[ωB97M-V//ωB97X-D3(BJ)] dissociation of gas-phase CHF₂Cl⁺ into CHF₂⁺ and Cl (remark: not checked against measurements; may be wrong, to judge by measurements): dissociation energy at 0 K = 0.43 eV
[ωB97M-V//ωB97X-D3(BJ)] dissociation of FeH(CO)₃⁻ into Fe(CO)₃ and H⁻ in the gas phase (remark: not checked against measurements; the double hybrid and the other functionals disagree; a ground state's spin is unsure): dissociation energy at 0 K = 3.43 eV
[ωB97M-V//ωB97X-D3(BJ)] the gas-phase dissociation BH(OH2)⁻ (in loosely held pieces) → BH⁻ + H2O (remark: not checked against measurements; more diffuse functions might bind the anion more): dissociation energy at 0 K = 3.80 eV
[ωB97M-V//ωB97X-D3(BJ)] OsO₂F⁻(g) → OsO₂⁻(g) + F(g) (remark: not checked against measurements): dissociation energy at 0 K = 4.68 eV